{"formula": "Fe segregated at the Σ5 (210)[001] symmetric tilt grain boundary in fcc Cu", "case": "substituting for Cu 1.7 Å from the boundary plane, one solute atom per 0.86 nm²", "xc": "r²SCAN", "remark": "this method missed its lab check", "segregation energy from a substitutional site in bulk Cu (negative if bound) [eV]": -0.08}
{"formula": "Nb segregant at the N-terminated Cu(111)/TiN(111) coincidence interface", "case": "substituting for Cu 0.4 Å from the interface plane, one solute atom per 0.66 nm², matched at 4:3 surface cells, rotated by 30°, TiN strained by -2.4% and -2.4%", "xc": "r²SCAN", "remark": "not checked against measurements; an idealized interface, with no sites tried inside the TiN; may depend strongly on the coverage; the two sides sheared, so it depends on the coverage", "segregation energy from a substitutional site in bulk Cu (negative if bound) [eV]": -2.35}
{"formula": "F at the coincidence interface of Cu(111) with Ta-terminated rock-salt TaN(111)", "case": "one solute atom per 0.72 nm², matched at 13:9 surface cells, rotated by 13.9°, TaN strained by -2.3% and -2.3%", "xc": "r²SCAN", "remark": "not checked against measurements; an idealized interface, with no sites tried inside the TaN; the partner has distorted", "segregation energy from a substitutional site in bulk Cu (negative if bound) (most stable site) [eV]": -1.49}
{"formula": "titanium at the coincidence-lattice interface between Cu(111) and the Al-terminated (0001) face of wurtzite-structure AlN", "case": "one solute atom per 0.72 nm², matched at 13:9 surface cells, rotated by 13.9°, AlN strained by -2.2% and -2.2%", "xc": "RPBE", "remark": "not checked against measurements; an idealized interface, with no sites tried inside the AlN", "segregation energy from a substitutional site in bulk Cu (negative if bound) (most stable site) [eV]": -0.27}
{"formula": "Ga at the coincidence interface of Cu(111) with Si-terminated 3C-SiC(111)", "case": "one solute atom per 0.72 nm², matched at 13:9 surface cells, rotated by 13.9°, SiC strained by -1.4% and -1.4%", "xc": "RPBE", "remark": "not checked against measurements; an idealized interface, with no sites tried inside the SiC", "segregation energy from a substitutional site in bulk Cu (negative if bound) (most stable site) [eV]": -0.07}
{"formula": "Rh segregant at the coincidence interface between Cu(111) and β-Si3N4(0001)", "case": "substituting on the most open Cu site, one solute atom per 0.50 nm², matched at 9:1 surface cells, rotated by 0°, Si3N4 strained by -0.3% and -0.3%", "xc": "r²SCAN", "remark": "not checked against measurements; an idealized interface, with no sites tried inside the Si3N4", "segregation energy from a substitutional site in bulk Cu (negative if bound) [eV]": 0.25}